Computed values

MnBeB3 (space group Pmn21), (110) surface, no spin by r2SCAN meta-GGA => surface energy 2.48 J/m2
cubic Cu1 Li1 Te1 (space group F-43m), (111) slab by r2SCAN meta-GGA => surface energy 0.56 J/m2
LiMnIr6 (space group Fm-3m), (111) surface by r2SCAN meta-GGA => surface energy 2.09 J/m2
monoclinic Tc1 Zr8 (space group C2/m), (20-1) slab by r2SCAN meta-GGA => surface energy 1.70 J/m2
cubic Au1 Ca2 P1 (space group Fm-3m), (110) slab by r2SCAN meta-GGA => surface energy 0.71 J/m2
orthorhombic O3 W1 (space group P2_12_12_1), (210) slab by r2SCAN meta-GGA (remark: perhaps lowered by a distortion) => surface energy 0.50 J/m2
rhombohedral C3 Lu3 Y1 (space group R3c), (12-32) slab by r2SCAN meta-GGA (remark: may be polar) => surface energy 1.67 J/m2
Zr3N4 (space group Pnma), (101) surface by r2SCAN meta-GGA => surface energy 1.71 J/m2
orthorhombic As1 Cd1 Sb1 Zn1 (space group Pca2_1), (010) slab by r2SCAN meta-GGA => surface energy 0.41 J/m2
FeB-type MnB, (102) slab by r2SCAN meta-GGA => surface energy 2.91 J/m2
murdochite-type Mg6MnO8, (210) slab by r2SCAN meta-GGA => surface energy 1.86 J/m2
orthorhombic B2 Hf1 Os1 Re1 Ta2 (space group Amm2), (111) slab by r2SCAN meta-GGA => surface energy 3.04 J/m2